Simulation summary

amorphous SiO2 with a surface OH density of 4.1 nm⁻², Cl atom (in Cl2Si; bonded to Si; one of 2 alike) of the adsorbed product of the step O-H* + O-SiCl3* → (O)2SiCl2* + HCl (earlier: SiCl4 binds at O-H and loses Cl as HCl), θ = 0.69 nm⁻² by PBEsol ΔSCF on r2SCAN+rVV10 geometries (remark: its lab check passed, but had no case like this; one small patch, and a learned potential made the glass; the surface is metastable, as it has a lower form; the product may have lower forms) => core-level Cl 2p3/2 binding energy (from the vacuum level of the adsorbate-free surface, calibrated to one measured line) 206.10 eV